Calculations on the removal of one surface atom as NH3(g) on pristine AlN(101̄0) after adsorption of 3.2 HCl/nm² (surface area of 0.93 nm² per cell) with r2SCAN+rVV10 (remark: not checked against measurements; an upper bound) yield a removal energy at the easiest site found, with any ligands taken from the surface of 6.11 eV. With RPBE//r2SCAN+rVV10, we obtain for the removal of one surface atom as SiCl2(g) on (2×1) Si(100) with H on every dimer atom, one each, plus 1.7 adsorbed HCl per nm² (surface area of 1.18 nm² per cell) (remark: not checked against measurements; a rebuilt layer, which a real surface needn't reach; an upper bound) a removal energy at the easiest site found, with any ligands taken from the surface of 3.85 eV. Calculations on the removal of one surface atom as CO(g) on O/diamond(100), coverage 7.9 O nm⁻², adsorbed on the clean 2×1 reconstruction with symmetric dimers (surface area of 1.01 nm² per cell) with r2SCAN+rVV10 (remark: not checked against measurements; a rebuilt layer, which a real surface needn't reach; an upper bound; its electronic state is in doubt; r2SCAN+rVV10's magnetism here may be an artefact) yield a removal energy at the easiest site found, with any ligands taken from the surface of 2.51 eV. With rev-vdW-DF2//r2SCAN+rVV10, we obtain for the removal of one surface atom as SiF3(g) on Si₀.₅Ge₀.₅(100)-(2×1), one H per dimer atom, with 3.3 HF nm⁻² adsorbed (surface area of 1.23 nm² per cell) (remark: not checked against measurements; a rebuilt layer, which a real surface needn't reach; an upper bound; one random arrangement of the alloy) a removal energy at the easiest site found, with any ligands taken from the surface of 2.97 eV. With HSE06//r2SCAN+rVV10, we obtain for the removal of one surface atom as SH(g) on 2D MoS₂ (one monolayer thick) after uptake of 2.9 H atoms per nm² (surface area of 1.40 nm² per cell) (remark: not checked against measurements; an upper bound) a removal energy at the easiest site found, with any ligands taken from the surface of -0.99 eV. With rev-vdW-DF2//r2SCAN+rVV10, we obtain for the removal of one surface atom as GeH2(g) on H-covered Ge(100) at 7.8 H atoms/nm², starting from the clean p(2×2) buckled-dimer surface (surface area of 1.28 nm² per cell) (remark: not checked against measurements; a rebuilt layer, which a real surface needn't reach; an upper bound) a removal energy at the easiest site found, with any ligands taken from the surface of 3.29 eV. Calculations on the removal of one surface atom as TiF2(g) on TiN(111), with a full layer of O in the places of the next N, after adsorbing 12.9 F per nm² (surface area of 0.93 nm² per cell) with rev-vdW-DF2//r2SCAN+rVV10 (remark: not checked against measurements; a rebuilt layer, which a real surface needn't reach; an upper bound) yield a removal energy at the easiest site found, with any ligands taken from the surface of 5.84 eV. With RPBE//r2SCAN+rVV10, we obtain for the removal of one surface atom as SnCl4(g) on initially bare rutile SnO2(110), after adsorbing 4.7 HCl per nm² (1.29 nm² cell) (remark: not checked against measurements; an upper bound; sensitive to the slab's thickness) a removal energy at the easiest site found, with any ligands taken from the surface of 2.17 eV. Calculations on the removal of one surface atom as H2O(g) on OH-bearing a-InGaZnO₄ + 3.4 HCl(ads)/nm² in a rearranged geometry (surface area of 1.16 nm² per cell) with HSE06//r2SCAN+rVV10 (remark: not checked against measurements; a rebuilt layer, which a real surface needn't reach; an upper bound; one patch of a glass that a learned potential made) yield a removal energy at the easiest site found, with any ligands taken from the surface of 0.87 eV. Calculations on the removal of one surface atom as IrBr(g) on Br adsorbed on clean Ir(111), coverage 7.9 nm⁻² (surface area of 0.76 nm² per cell) with r2SCAN+rVV10 (remark: not checked against measurements; an upper bound) yield a removal energy at the easiest site found, with any ligands taken from the surface of 7.12 eV. Calculations on the removal of one surface atom as WO3(g) on O adsorbed on clean W(110), coverage 28.3 nm⁻² (surface area of 0.85 nm² per cell) with RPBE//r2SCAN+rVV10 (remark: not checked against measurements; a rebuilt layer, which a real surface needn't reach; an upper bound) yield a removal energy at the easiest site found, with any ligands taken from the surface of 4.50 eV. With rev-vdW-DF2//r2SCAN+rVV10, we obtain for the removal of one surface atom as Cu(g) on O adsorbed on clean Cu(111), coverage 9.1 nm⁻² (surface area of 0.66 nm² per cell) (remark: not checked against measurements; a rebuilt layer, which a real surface needn't reach; an upper bound) a removal energy at the easiest site found, with any ligands taken from the surface of 3.74 eV.